When Ga on In's site next to interstitial F in bixbyite In2O3 [Ia-3] (charge 0, spin 1/2, on the In site with 6 O at a mean 2.18 Å, about C1 symmetry, nucleus: In with 6 O at 2.12 to 2.32 Å, 2.32 Å from the atom with the most spin) is calculated with DFT-HSE06 (remark: the isotropic part lacks core polarization), the isotropic hyperfine coupling constant a_iso for ¹¹⁵In is -50.3 MHz and the axial hyperfine parameter b for indium-115 (with A∥ = a + 2b) is -1.97 MHz.